Simulation summary

RbKZnH4 in Cmcm was studied in r2SCAN, where its nearest neighbours (Zn–H) equals 1.64 Å, its nearest neighbours (K–H) equals 2.71 Å and its nearest neighbours (Rb–H) equals 2.91 Å.
Sr3Mo2N6 in Imm2 was studied in r2SCAN shifted to the HSE06 gap, where its refractive index at long wavelengths equals 2.60, its electronic permittivity equals 6.74, its refractive index at 589 nm equals 2.86, its birefringence at long wavelengths equals 0.196, its birefringence at 589 nm equals 0.347 and its onset of direct absorption at 1 per μm equals 2.38 eV.